DFT results

zincblende GaAs, As-site S adjacent to As-site O, charge +1, spin 1/2, about Cs symmetry, nucleus: As with 4 Ga at 2.43 to 2.46 Å, 6.19 Å from the atom with the most spin
functional: PBEsol on HSE06 geometries
remark: this charge is never the stable one; the isotropic part lacks core polarization; in a test radical the isotropic part was over 25% off the all-electron value
⁷⁵As isotropic hyperfine coupling constant a<sub>iso</sub>: 15.1 MHz
⁷⁵As anisotropic hyperfine constant b (A∥ = a + 2b): 4.70 MHz